[hybrid DFT (HSE06)] Ca2HfS4 (I4/mmm): theoretical smallest direct gap = 1.467 eV